DFT results

* SiH3(NMe2) adsorbed on hydroxylated bixbyite Y2O3(111), with 3.1 bridging OH per nm², coverage 0.52 per nm², intact: rev-vdW-DF2//r2SCAN+rVV10 (remark: not checked against measurements) E<sub>ads</sub> (negative for stable adsorption) -1.20 eV
* free-standing (01-11) film of 6 cation layers cut from hexagonal (P-3m1) La2O3, indexed on a 3.9 × 3.9 × 6.1 Å cell, in-plane lattice relaxed, with areas as cut, bare: LDA on r2SCAN+rVV10 geometries (remark: not checked against measurements) surface energy per unit area (mean of both faces) 0.8 J/m2, energy relative to the bulk hexagonal (P-3m1) phase 225.2 meV per cation, magnitude of the vacuum potential step across the slab 0.00 eV
* InGaZnO<sub>4</sub> (amorphous, low density, 4.75 g/cm³), O atom (neighbours Zn at 1.99 Å (which has 3 O), Zn at 2.05 Å (3 O), In at 2.16 Å (5 O), In at 2.17 Å (5 O); 2.8 Å from the defect) at an O vacancy (charge 0; the missing O was bonded to 1 In and 3 Zn; nearest metals Zn at 1.6 Å, In at 1.6 Å, Zn at 2.3 Å, Zn at 3.0 Å and Zn at 3.1 Å), 1 eV broadening, energy scale calibrated to ZnO's measured peak: r2SCAN with half a core hole (remark: not checked against measurements; a learned potential made the glass; includes a lasting rearrangement of the glass) maximum cross-section σ<sub>max</sub> of the 1st of 3 O K-edge absorption peaks 0.95 Mb, σ<sub>abs</sub> at O K-edge peak 2 of 3 1.28 Mb, O K-edge XANES intensity at the top of peak 3 of 3 (as a cross section) 0.71 Mb
* gaseous ZrCpCl2⁻, triplet, anion of: dichloro(cyclopentadienyl)zirconium: ωB97X-D3(BJ) (remark: a ground state's spin is unsure) Hirshfeld charge on Zr 0.20 e, Hirshfeld fragment charge of Cp -0.40 e, partial charge per Cl atom (Hirshfeld) -0.40 e, Zr Hirshfeld spin population 1.49, Hirshfeld α − β electron population of the cyclopentadienyl ligand 0.40, Hirshfeld atomic spin population of each Cl 0.06
* Ir [#225], freestanding (110) thin film (t = 3 nm), 22 atomic layers, 300 K, current along [001]: DFT (r2SCAN) (remark: not checked against measurements) G<sub>ball</sub>/W 48.6 G₀/nm, ballistic conductance normalised to cross-sectional area 1.26 ×10¹⁵ S/m², area-normalized ballistic conductance relative to bulk 0.621, σ/σ<sub>bulk</sub> in the constant relaxation time approximation with τ = τ<sub>bulk</sub> 0.387
* defect complex of an oxygen vacancy and an added hydrogen atom near the a-SiO<sub>2</sub>/a-InGaZnO<sub>4</sub> heterointerface, 0.7 Å into the amorphous InGaZnO4 from interface 2: hybrid DFT (HSE06) (remark: one site in one model; shallow levels aren't counted; the passivant doesn't stay bonded at the defect; includes a wider rearrangement of the stack; its depth differs with its charge) lowest-formation-energy charge state across the whole amorphous InGaZnO<sub>4</sub> band gap 3 e
* Mo [#229], in uniaxial strain normal to (100), lateral lattice held: DFT (r2SCAN) deformation energy ΔE at 1.2% strain in tension 3.3 meV/atom, deformation energy ΔE at 3% strain in tension 20.1 meV/atom, deformation energy ΔE at 6% strain in tension 75.7 meV/atom, deformation energy ΔE at 9% strain in tension 160.1 meV/atom
* amorphous In<sub>2</sub>O<sub>3</sub> (a-In<sub>2</sub>O<sub>3</sub>), O atom (bonded to 3 In at 2.11 to 2.14 Å), defect-free, quenched sample 1: HSE06 on r2SCAN geometries (remark: such values missed their lab check; a learned potential made the glass) oxygen-17 quadrupolar coupling C_Q 5.04 MHz
* gas-phase dissociative electron attachment e⁻ + SiMe(NMe2)3 → Si(NMe2)3 + CH3⁻: r2SCAN-D4//ωB97X-D3(BJ) (remark: not checked against measurements) E<sub>th</sub> (thermochemical, 0 K) 3.69 eV
* zero-bias MIM junction of FE Hf<sub>0.5</sub>Zr<sub>0.5</sub>O<sub>2</sub>(111) (Pca2_1) with Ru(0001) on both sides, 6 cation planes thick, ordered alloy, hcp Ru strained to fit the film, abrupt single-domain model, polarization counted from cubic fluorite, with 1/2 F added for each outermost cation at its top interface: RPBE on r2SCAN+rVV10 geometries (remark: not checked against measurements; such voltages were far off in lab checks, mostly with the wrong sign) built-in voltage (Φ<sub>Bn</sub>,top − Φ<sub>Bn</sub>,bottom)/q at D = 0 -0.02 V
* one arsenic atom incorporated on the titanium sublattice of C54-type TiSi<sub>2</sub> at 1.0 Å below the silicon-terminated (111) face, axes a < b < c, As relaxes off the site: rev-vdW-DF2 (remark: the clean surface is partly reconstructed) height of the arsenic atom over the uppermost atoms of the pristine surface 0.88 Å, As displacement from the ideal lattice site 1.92 Å, r(As–nearest Si) 2.40 Å, Bader charge on As -0.46 e, maximum host-atom displacement 0.51 Å
* pair of neutral Mn atoms in vacuum, lowest electronic state found, classical scattering by the repulsive part of the potential, by centre-of-mass energy: scalar-relativistic LDA (remark: not checked against measurements) MTCS at 100 eV 2.79 Å², MTCS at 300 eV 1.78 Å², MTCS at 1000 eV 0.992 Å², MTCS at 3000 eV 0.519 Å²
* interstitial La impurity in hydrogenated silicon nitride dielectric (amorphous SiN:H, [H] = 20 at.%), charge +1, mean over cells: DFT (r2SCAN) (remark: the glass is a bond-switching model) Bader charge of La at the highest-energy point of the migration path 1.96 e, total spin moment at the transition state (TS) of the hop 0 μB, d<sub>min</sub>(La–X), X = any atom, migration saddle point 2.23 Å, distortion energy of the amorphous matrix at the saddle point for migration 7.39 eV
* gaseous Mo(MeCp)(NO), name: (methylcyclopentadienyl)(nitrosyl)molybdenum: ωB97M-V//ωB97X-D3(BJ) (remark: a ground state's spin is unsure; spin-contaminated) E(cation, optimized) − E(cation, neutral geometry) -0.24 eV
* clean (11-20)-oriented GaN surface, reaction Be (adatom) + Ga (top layer) → Be (top layer) + Ga (adatom) (an adatom's exchange into the top layer), 1.14 nm² cell: rev-vdW-DF2//r2SCAN+rVV10 (remark: not checked against measurements) reaction energy ΔE -2.03 eV
* C [Fd-3m], Au on C's site, neutral, 3 unpaired electrons: PBEsol (partly with r2SCAN force constants) + T-matrix and Boltzmann transport (remark: the same calculation in r2SCAN missed its lab check; leaves out scattering by the defect's spin or reorientation; from a small supercell, whose images affect the defect strongly) defect density required to reduce the lattice thermal conductivity by 10% at 300 K 1.4e+18 per cm³, defect density required to reduce the lattice thermal conductivity by 50% at 300 K 1.9e+19 per cm³
* Cl-terminated Si(001)-(2×1), reaction Ge2H6(g) + Cl* → GeH3* + GeH3Cl(g) (exchange with a surface group; the two bonds swap partners) at a surface Si atom, 2.36 nm² cell: r2SCAN+rVV10 (remark: not checked against measurements; other bonds change too; the product isn't quite the equation's) overall reaction energy, from separated reactants to separated products 1.39 eV, reaction energy ΔE, separated reactants → adsorbed products (before desorption) 1.54 eV
* monoclinic ZrO2 [P21/c], Si on Zr's site next to interstitial H, in its lowest form at each charge: hybrid DFT (HSE06) (remark: not checked against measurements) lowest eigenvalue of the elastic dipole tensor in charge state +1, with the Fermi level at the VBM (positive for lattice expansion) -2.1 eV, elastic dipole P<sub>mid</sub> (intermediate eigenvalue, positive for outward expansion of the crystal), charge +1, E<sub>F</sub> = VBM 6.0 eV, largest principal value of the elastic dipole tensor in charge state +1 with the Fermi level at the VBM (positive for lattice expansion) 14.0 eV
* Al<sub>3</sub>V [#139], native vanadium interstitial, D022 structure: DFT (r2SCAN) (remark: not checked against measurements; a lower path may exist; uses lower magnetic states in which it wasn't relaxed) activation volume of migration along the c axis 1.8 Å3, ν* (Vineyard), ∥ c 77 THz, magnitude of the imaginary frequency at the saddle point along c 3.5 THz
* elementary step CH<sub>3</sub>O* + * → HCHO* + H* on Rh(211): harmonic transition-state theory on rev-vdW-DF2 (remark: this method missed its lab check on barriers) log10 of the forward rate coefficient in s⁻¹ at 200 °C 7.6, log10 of the forward rate coefficient in s⁻¹ at 300 °C 8.5, log10 of the forward rate coefficient in s⁻¹ at 400 °C 9.1, 300 °C reverse rate constant per site at unit coverages, log10(k/s⁻¹) 6.5
* CN adsorbed on Si-terminated Mo5Si3(110): rev-vdW-DF2 net Bader charge of the adsorbate -0.79 e, work function change upon adsorption at one adsorbate per 1.01 nm² 0.35 eV, highest harmonic vibrational frequency of the adsorbate 1888 cm-1
* gaseous WI6⁻, doublet, anion of: tungsten hexaiodide: ωB97X-D3(BJ) distance from central W to ligand I 2.664 Å, minimum bond angle θ(I–W–I) 90 degrees, ∠(I–W–I)_max 180 degrees
* amorphous In-Ga-Zn oxide (In:Ga:Zn = 1:3:2), O atom (neighbours Ga at 1.84 Å (which has 4 O), Ga at 1.88 Å (3 O), Zn at 2.00 Å (4 O); 2.92 Å from the defect) at an O vacancy (charge +1; the missing O was bonded to 2 Ga and 2 Zn; nearest metals Zn at 1.6 Å, Ga at 1.8 Å, Ga at 2.3 Å, Zn at 2.4 Å and Ga at 3.4 Å): HSE06 on r2SCAN geometries (remark: not checked against measurements; a learned potential made the glass; this form is never the stable one in HSE06) ¹⁷O a<sub>iso</sub> -57.5 MHz, smallest-magnitude principal component of the oxygen-17 hyperfine interaction -46.7 MHz, intermediate-magnitude principal component of the oxygen-17 hyperfine interaction -47.2 MHz, principal value of A(¹⁷O) with the largest magnitude -78.7 MHz
* gaseous Zn(NEtMe), name: (ethylmethylamido)zinc: ωB97M-V//ωB97X-D3(BJ) N 2p character of the orbital vacated on vertical ionization 76 %, H 1s character of the orbital vacated on vertical ionization 18 %, RMS radius of the orbital vacated by vertical ionization 1.5 Å